DFT results

| compound | space group | functional | result |
|---|---|---|---|
| Ta$_6$C$_3$N | R3 | r2SCAN | shear modulus μ 141 GPa; tensile modulus 365 GPa |
| AgNi$_3$CaB | P6/mmm | r2SCAN+rVV10 | magnetization M 0.00 Bohr magnetons per atom |